Calculated properties

We ran r2SCAN-D4/SMD//B3LYP-D4 on the aqueous cleavage of the Si-Ge bond of SiF3-Ge(SiH3)3 (a cluster model of SiGe) by water (3 further explicit waters, in pure water, associative path) (remark: this method missed its lab check; the change with temperature is unreliable; ωB97M-V's barriers for Ge and SiGe are far above those from measured etch rates) and found that its base-10 logarithm of the per-bond Eyring rate (s⁻¹) in neat water at 80 °C is 4.3 and its base-10 logarithm of the per-bond Eyring rate (s⁻¹) in neat water at 160 °C is 4.6.
We ran r2SCAN-D4/SMD//B3LYP-D4 on HF₂⁻-mediated Si–N bond breaking in the Si(NH₂)₂(OH)-NHSiH₃ cluster model of silicon nitride in water (A-type (associative) path, +1 explicit H2O, 1 M etchant) (remark: this method missed its lab check; the change with temperature is unreliable; probably overstates the barrier, as another protonated group would leave first; with so few waters the barrier may be far off; ωB97M-V's Si-N barriers are far below those from measured etch rates) and found that its decadic logarithm of the Eyring–Polanyi rate per bond in s⁻¹ at 80 °C with etchant at 1 mol dm⁻³ is 3.6.
When the combined attack of HF and H₃O⁺ on a SiH(GeH₃)₂-GeH₃ cluster representing SiGe with Si–Ge bond rupture in aqueous medium (1 M pre-complexed etchant, +3 explicit H2O, direct reaction, no adduct formed) is calculated with ωB97M-V/C-PCM//B3LYP-D4 (remark: this method missed its lab check; the change with temperature is unreliable; a lower path may exist; ωB97M-V's barriers for Ge and SiGe are far above those from measured etch rates), the log10(k_Eyring/s⁻¹) per bond at 80 °C with 1 mol/L pre-associated etchant is -13.5.
When Si-H bond cleavage in Si(OSiH₃)₃-H (cluster model of Si native oxide) by aqueous NH₂O⁻ (explicit solvation by 3 further H2O, 1 mol dm⁻³ etchant, by an associative mechanism) is calculated with r2SCAN-D4/SMD//B3LYP-D4 (remark: this method missed its lab check; the change with temperature is unreliable), the decadic logarithm of the Eyring–Polanyi rate per bond in s⁻¹ at 80 °C with etchant at 1 mol dm⁻³ is 6.9.
When the aqueous cleavage of the Si-Si bond of SiF3-SiH2OH (a cluster model of silicon) by OH⁻ (3 further explicit waters, etchant at 1 mol/L, associative path) is calculated with LC-ωPBE-D3(BJ)/SMD//B3LYP-D4 (remark: this method missed its lab check; the change with temperature is unreliable), the decadic logarithm of the Eyring–Polanyi rate per bond in s⁻¹ at 80 °C with etchant at 1 mol dm⁻³ is -4.1.
We ran r2SCAN-D4/SMD//B3LYP-D4 on the oxidation of the Ge–Si bond in SiGe (modeled by the cluster GeH(SiH₃)(OH)-SiH₃) by H₂O₂ combined with NH₃ in aqueous solution (3 extra explicit H2O, preassociated etchant at 1 mol/L, multistep oxidation) (remark: this method missed its lab check; the change with temperature is unreliable; ωB97M-V's barriers for Ge and SiGe are far above those from measured etch rates) and found that its log10(k_Eyring/s⁻¹) per bond at 80 °C with 1 mol/L pre-associated etchant is 4.5.
We ran ωB97M-V/C-PCM//B3LYP-D4 on the aqueous oxidation of the Si-H bond of Si(SiH3)3-H (a cluster model of silicon) by peracetic acid (3 further explicit waters, etchant at 1 mol/L, one-step oxidation) (remark: this method missed its lab check; another saddle is lower in this method) and found that its decadic logarithm of the Eyring–Polanyi rate per bond in s⁻¹ at 25 °C with etchant at 1 mol dm⁻³ is -14.4.
When the aqueous cleavage of the Si-N bond of Si(OH)3-NHSiH3 (a cluster model of silicon nitride) by acid hydrolysis with H3O⁺ (6 further explicit waters, etchant at 1 mol/L, associative path) is calculated with PBE0-D3(BJ)/SMD//B3LYP-D4 (remark: this method missed its lab check; the change with temperature is unreliable; ωB97M-V's Si-N barriers are far below those from measured etch rates), the decadic logarithm of the Eyring–Polanyi rate per bond in s⁻¹ at 80 °C with etchant at 1 mol dm⁻³ is 5.1 and the decadic logarithm of the Eyring–Polanyi rate per bond in s⁻¹ at 160 °C with etchant at 1 mol dm⁻³ is 4.6.
We ran r2SCAN-D4/SMD//B3LYP-D4 on the aqueous oxidation of the Ge-H bond of GeH3-H by H2O2 with NH3 (3 further explicit waters, etchant at 1 mol/L, its parts already together, one-step oxidation) (remark: this method missed its lab check; the change with temperature is unreliable; B3LYP-D4 and ωB97M-V disagree, so the saddle may be misplaced; ωB97M-V's barriers for Ge and SiGe are far above those from measured etch rates) and found that its log10(k_Eyring/s⁻¹) per bond at 80 °C with 1 mol/L pre-associated etchant is -2.8.
When the oxidation of the Ga–As bond in the GaAs cluster model Ga(OH)₂(H₂O)-AsH₂ by HO₂⁻ in water (stepwise oxidation mechanism, 3 additional explicit waters, etchant concentration 1 mol/L) is calculated with PBE0-D3(BJ)/SMD//B3LYP-D4 (remark: this method missed its lab check; the change with temperature is unreliable; the metal has fewer neighbors than in many solids, so may react far more easily than its film; the metal may hold too few waters; ωB97M-V's barriers on metals are below measured ones), the decadic logarithm of the Eyring–Polanyi rate per bond in s⁻¹ at 80 °C with etchant at 1 mol dm⁻³ is 0.4.
When Si-C scission of SiF₃-CH₂Cl by OH⁻ in water, modelling a low-k film before or after plasma exposure (explicit solvation by 3 further H2O, 1 mol dm⁻³ etchant, by an associative mechanism) is calculated with r2SCAN-D4/SMD//B3LYP-D4 (remark: this method missed its lab check; the change with temperature is unreliable), the decadic logarithm of the Eyring–Polanyi rate per bond in s⁻¹ at 80 °C with etchant at 1 mol dm⁻³ is -3.8.
When the oxidation by H₂O₂(aq) combined with F⁻ of the germanium-silicon bond in the GeH₃-SiH₃ cluster used to model SiGe (3 extra explicit H2O, preassociated etchant at 1 mol/L, multistep oxidation) is calculated with LC-ωPBE-D3(BJ)/SMD//B3LYP-D4 (remark: this method missed its lab check; the change with temperature is unreliable; ωB97M-V's barriers for Ge and SiGe are far above those from measured etch rates), the log10(k_Eyring/s⁻¹) per bond at 80 °C with 1 mol/L pre-associated etchant is -8.4.
When the aqueous WO₂(OH)-OWO₂OH + HCl reaction (W–O cleavage, WO₃ cluster model) (microsolvated by 3 additional H2O, c(preassociated etchant) = 1 mol/L, entering ligand first adds to the metal center) is calculated with r2SCAN-D4/SMD//B3LYP-D4 (remark: this method missed its lab check; the change with temperature is unreliable; the metal has fewer neighbors than in many solids, so may react far more easily than its film; the metal may hold too few waters; ωB97M-V's barriers on metals are below measured ones; forms with a further bridge, which can be much lower, were left out), the log10(k_Eyring/s⁻¹) per bond at 80 °C with 1 mol/L pre-associated etchant is 5.8.
We ran ωB97M-V/C-PCM//B3LYP-D4 on the oxidation of the Si–Ge bond in the SiGe cluster model SiH(GeH₃)₂-GeH₃ by ClO⁻ in water (stepwise oxidation mechanism, 3 additional explicit waters, etchant concentration 1 mol/L) (remark: this method missed its lab check; the change with temperature is unreliable; only the oxidant's O transfer was searched, and its Cl transfer may be much faster; ωB97M-V's barriers for Ge and SiGe are far above those from measured etch rates) and found that its decadic logarithm of the Eyring–Polanyi rate per bond in s⁻¹ at 80 °C with etchant at 1 mol dm⁻³ is 2.6.
We ran LC-ωPBE-D3(BJ)/SMD//B3LYP-D4 on the combined attack of HF and H₃O⁺ on a MoO₂(OH)-OMoO₂OH cluster representing MoO₃ with Mo–O bond rupture in aqueous medium (microsolvated by 3 additional H2O, c(preassociated etchant) = 1 mol/L, entering ligand first adds to the metal center) (remark: this method missed its lab check; the change with temperature is unreliable; rough, as its top isn't a saddle; the metal has fewer neighbors than in many solids, so may react far more easily than its film; the metal may hold too few waters; ωB97M-V's barriers on metals are below measured ones; forms with a further bridge, which can be much lower, were left out) and found that its log10(k_Eyring/s⁻¹) per bond at 80 °C with 1 mol/L pre-associated etchant is 8.0.
When the aqueous-phase scission of the Si-O linkage by H₃PO₄ in the Si(CH₃)(OH)₂-OSiH₃ cluster representing a low-κ SiCOH dielectric (no further explicit waters, etchant at 1 mol/L, direct path with no adduct) is calculated with LC-ωPBE-D3(BJ)/SMD//B3LYP-D4 (remark: this method missed its lab check; the change with temperature is unreliable), the decadic logarithm of the Eyring–Polanyi rate per bond in s⁻¹ at 80 °C with etchant at 1 mol dm⁻³ is -3.0 and the decadic logarithm of the Eyring–Polanyi rate per bond in s⁻¹ at 160 °C with etchant at 1 mol dm⁻³ is -1.8.
We ran r2SCAN-D4/SMD//B3LYP-D4 on aqueous F⁻ attack on cluster-modeled low-k organosilicate (Si(CH₃)(OH)₂-OSiH₃) with Si-O bond rupture (A-type (associative) path, +1 explicit H2O, 1 M etchant) (remark: this method missed its lab check; the change with temperature is unreliable; with so few waters the barrier may be far off) and found that its decadic logarithm of the Eyring–Polanyi rate per bond in s⁻¹ at 80 °C with etchant at 1 mol dm⁻³ is 6.6.
We ran PBE0-D3(BJ)/SMD//B3LYP-D4 on the aqueous cleavage of the Si-O bond of Si(OH)3-OGe(OH)3 (a cluster model of SiGe's oxide) by two HF (associative reaction path, 1 M etchant as a preformed complex, 3 added explicit waters) (remark: this method missed its lab check; the change with temperature is unreliable; a lower path may exist) and found that its log10(k_Eyring/s⁻¹) per bond at 80 °C with 1 mol/L pre-associated etchant is 3.3.
When the oxidation of the Si–Ge bond in the SiGe cluster model Si(GeH₃)₂F-GeH₃ by HO₂⁻ in water (stepwise oxidation mechanism, 3 additional explicit waters, etchant concentration 1 mol/L) is calculated with PBE0-D3(BJ)/SMD//B3LYP-D4 (remark: this method missed its lab check; the change with temperature is unreliable; another of the molecules may react from a side branch more easily; ωB97M-V's barriers for Ge and SiGe are far above those from measured etch rates), the decadic logarithm of the Eyring–Polanyi rate per bond in s⁻¹ at 80 °C with etchant at 1 mol dm⁻³ is 7.5.
When the aqueous oxidation of the Si-P bond of SiH2(OH)-PH2 (a cluster model of phosphorus-doped silicon) by H2O2 with NH3 (3 further explicit waters, etchant at 1 mol/L, its parts already together, multistep oxidation) is calculated with r2SCAN-D4/SMD//B3LYP-D4 (remark: this method missed its lab check; the change with temperature is unreliable), the log10(k_Eyring/s⁻¹) per bond at 80 °C with 1 mol/L pre-associated etchant is 4.8.
When the aqueous Si(OH)₂F-OSiH₃ + H₃PO₄ reaction (Si–O cleavage, SiO₂ cluster model) (A-type (associative) path, +1 explicit H2O, 1 M etchant) is calculated with LC-ωPBE-D3(BJ)/SMD//B3LYP-D4 (remark: this method missed its lab check; the change with temperature is unreliable), the decadic logarithm of the Eyring–Polanyi rate per bond in s⁻¹ at 80 °C with etchant at 1 mol dm⁻³ is 3.2 and the decadic logarithm of the Eyring–Polanyi rate per bond in s⁻¹ at 160 °C with etchant at 1 mol dm⁻³ is 3.1.
We ran ωB97M-V/C-PCM//B3LYP-D4 on the aqueous cleavage of the Sn-O bond of Sn(OH)3-OIn(OH)2(H2O) (a cluster model of an oxide of In, Ga, Zn or Sn, such as IGZO or ITO) by oxalic acid (3 further explicit waters, etchant at 1 mol/L, a path on which the metal first binds the new group) (remark: this method missed its lab check; the change with temperature is unreliable; the metal has fewer neighbors than in many solids, so may react far more easily than its film; the metal may hold too few waters; ωB97M-V's barriers on metals are below measured ones; forms with a further bridge, which can be much lower, were left out) and found that its decadic logarithm of the Eyring–Polanyi rate per bond in s⁻¹ at 80 °C with etchant at 1 mol dm⁻³ is 4.1.
We ran LC-ωPBE-D3(BJ)/SMD//B3LYP-D4 on the aqueous cleavage of the Zn-O bond of Zn(OH)(H2O)2-OSn(OH)3 (a cluster model of an oxide of In, Ga, Zn or Sn, such as IGZO or ITO) by OH⁻ (3 further explicit waters, etchant at 1 mol/L, hydrolysis) (remark: this method missed its lab check; the change with temperature is unreliable; the metal has fewer neighbors than in many solids, so may react far more easily than its film; the metal may hold too few waters; ωB97M-V's barriers on metals are below measured ones; forms with a further bridge, which can be much lower, were left out) and found that its decadic logarithm of the Eyring–Polanyi rate per bond in s⁻¹ at 80 °C with etchant at 1 mol dm⁻³ is 6.8.
We ran LC-ωPBE-D3(BJ)/SMD//B3LYP-D4 on the aqueous cleavage of the Si-O bond of Si(OH)3-OC(O)CH3 (a cluster model of deposited SiO2) by F⁻ (explicit solvation by 3 further H2O, 1 mol dm⁻³ etchant, by an associative mechanism) (remark: this method missed its lab check; the change with temperature is unreliable) and found that its decadic logarithm of the Eyring–Polanyi rate per bond in s⁻¹ at 80 °C with etchant at 1 mol dm⁻³ is 5.8.
When acidic hydrolytic cleavage of the Zr-O bond joining ZrF₃ and OSi(OH)₃ by H₃O⁺ in aqueous solution, as a cluster model of zirconium silicate (3 extra explicit H2O, [etchant] = 1 M, hydrolysis pathway) is calculated with PBE0-D3(BJ)/SMD//B3LYP-D4 (remark: this method missed its lab check; the change with temperature is unreliable; B3LYP-D4 and ωB97M-V disagree, so the saddle may be misplaced; the metal has fewer neighbors than in many solids, so may react far more easily than its film; the metal may hold too few waters; ωB97M-V's barriers on metals are below measured ones; forms with a further bridge, which can be much lower, were left out), the decadic logarithm of the Eyring–Polanyi rate per bond in s⁻¹ at 80 °C with etchant at 1 mol dm⁻³ is 9.0 and the decadic logarithm of the Eyring–Polanyi rate per bond in s⁻¹ at 160 °C with etchant at 1 mol dm⁻³ is 9.7.
We ran DLPNO-CCSD(T)/CBS//B3LYP-D4 plus ωB97M-V/SMD solvation on the Si-C bond-breaking step in wet etching of low-k SiCOH (modeled by the Si(OH)₂F-CH₃ cluster) by aqueous NH₂O⁻ (explicit solvation by 3 further H2O, 1 mol dm⁻³ etchant, by an associative mechanism) (remark: this method missed its lab check; the change with temperature is unreliable; B3LYP-D4 and ωB97M-V disagree, so the saddle may be misplaced) and found that its decadic logarithm of the Eyring–Polanyi rate per bond in s⁻¹ at 80 °C with etchant at 1 mol dm⁻³ is -10.2.
When the aqueous cleavage of the Si-Si bond of SiH(SiH3)2-SiH3 (a cluster model of silicon) by F⁻ (4 further explicit waters, etchant at 1 mol/L, associative path) is calculated with LC-ωPBE-D3(BJ)/SMD//B3LYP-D4 (remark: this method missed its lab check; the change with temperature is unreliable), the decadic logarithm of the Eyring–Polanyi rate per bond in s⁻¹ at 80 °C with etchant at 1 mol dm⁻³ is -7.4.
When the ZrF₃-NHZr(OH)₃ + H2O reaction (aq, Zr–N cleavage, cluster model of oxidized Zr nitride surface) (hydrolysis in pure H₂O, 3 explicit waters in addition to the reactants) is calculated with ωB97M-V/C-PCM//B3LYP-D4 (remark: this method missed its lab check; the change with temperature is unreliable; the metal has fewer neighbors than in many solids, so may react far more easily than its film; the metal may hold too few waters; ωB97M-V's barriers on metals are below measured ones; forms with a further bridge, which can be much lower, were left out), the base-10 logarithm of the per-bond Eyring rate (s⁻¹) in neat water at 80 °C is 3.1 and the base-10 logarithm of the per-bond Eyring rate (s⁻¹) in neat water at 160 °C is 5.0.
We ran LC-ωPBE-D3(BJ)/SMD//B3LYP-D4 on the aqueous cleavage of the Ge-Ge bond of GeH-Ge at a corner of a ten-atom cage cut from germanium and capped with H, as on a (111) face (a cluster model of germanium) by F⁻ (direct mechanism with no adduct intermediate, 3 additional explicit waters, etchant concentration 1 mol/L) (remark: this method missed its lab check; the change with temperature is unreliable; ωB97M-V's barriers for Ge and SiGe are far above those from measured etch rates) and found that its decadic logarithm of the Eyring–Polanyi rate per bond in s⁻¹ at 80 °C with etchant at 1 mol dm⁻³ is -15.0.
We ran ωB97M-V/C-PCM//B3LYP-D4 on the Si-Si bond of SiF₂-Si on an edge of an H-terminated ten-atom silicon cluster (a (100) surface model), oxidized by H₂O₂ in the presence of NH₃ in water (3 extra explicit H2O, preassociated etchant at 1 mol/L, multistep oxidation) (remark: this method missed its lab check; the change with temperature is unreliable) and found that its log10(k_Eyring/s⁻¹) per bond at 80 °C with 1 mol/L pre-associated etchant is 5.5.
When the aqueous SiH(GeH₃)F-GeH₃ + HF reaction (Si–Ge cleavage, SiGe cluster model) (explicit solvation by 3 further H2O, 1 mol dm⁻³ etchant, by an associative mechanism) is calculated with ωB97M-V/SMD//B3LYP-D4 (remark: this method missed its lab check; ωB97M-V's barriers for Ge and SiGe are far above those from measured etch rates), the decadic logarithm of the Eyring–Polanyi rate per bond in s⁻¹ at 25 °C with etchant at 1 mol dm⁻³ is 0.0 and the dilute-limit log k at 25 °C (k = second-order Eyring rate constant per bond in M⁻¹ s⁻¹) is 0.0.
When the aqueous-phase hydrolysis of the Ge-O linkage by water in the Ge(OH)₃-OGe(OH)₃ cluster representing GeO₂ (associative mechanism, in pure water, 6 extra water molecules treated explicitly) is calculated with ωB97M-V/C-PCM//B3LYP-D4 (remark: this method missed its lab check; the change with temperature is unreliable), the base-10 logarithm of the per-bond Eyring rate (s⁻¹) in neat water at 80 °C is 3.9 and the base-10 logarithm of the per-bond Eyring rate (s⁻¹) in neat water at 160 °C is 3.3.